First-principles data

With RPBE//rev-vdW-DF2, we obtain for H transfer to the surface (SiH₃CH₃* → SiH₂CH₃* + H*) on the Si-terminated Mo₃Si(110) slab with a preadsorbed I layer of 5.9 atoms nm⁻² (1.35 nm² cell) (remark: not checked against measurements) a ΔEr (each adsorbed species calculated separately) of 0.96 eV.